DFT results

At the DD-PBE0 on HSE06 geometries level, Mg on Hf's site next to Si on Hf's site in HfO2 (space group Pca21) (charge -3, spin 1/2, about C1 symmetry, nucleus: O with 1 Si at 1.70 Å and 2 Hf at 2.08 to 2.23 Å, 1.7 Å from the atom with the most spin) (remark: the electron may be partly the host's own) shows a ¹⁷O isotropic hyperfine coupling constant of -43.6 MHz, an anisotropic part b of the ¹⁷O hyperfine interaction (A∥ = a_iso + 2b) of -6.82 MHz and a ∫(ρ↑ − ρ↓) dV over the atom's Voronoi cell of 0.043 electrons.